Simulation summary

GaPt2Sr2 (C2/c) was studied in r²SCAN, where its formation energy per atom equals -0.95 eV atom⁻¹. InSc2Te (P6_3/mmc) was studied in r²SCAN, where its net magnetization equals 0.00 μ_B/atom. The (211) surface of Ti2VO4 (Fdd2) was studied in r²SCAN+U+rVV10, where its surface formation energy equals 1.84 J/m². Within r²SCAN, the Bi4P3Te(001) surface (Pm) (remark: perhaps lowered by a distortion) is found to have a surface formation energy of 0.23 J/m². LiV3O8 (lithium trivanadate) (P2_1/m) (elements: metals) was studied in r²SCAN, where its ΔE for the lowest-energy site swap of two unlike atoms equals 1.35 eV. Within GGA-PBEsol, Cd9Mg2Sr (I4_1/amd) is found to have a shear modulus of elasticity of 24 GPa and an E-modulus of 63 GPa. Within GGA-PBEsol, Li4TaO5 (I4/m) is found to have a max. atomic moment of 0.22 Bohr magnetons, a μ_0M_s of 0.13 T, an absolute value of the spin polarization at EF of 100 % and an energy of the lowest non-ferromagnetic order relative to the ferromagnetic state of 9 meV per magnetic atom. Within HSE, Zn4SeS3 (P-43m) is found to have a calculated min. direct gap of 3.08 eV.